At the r2SCAN level, YCo4 [I4/mmm] shows a net magnetic moment of 1.32 μB per atom.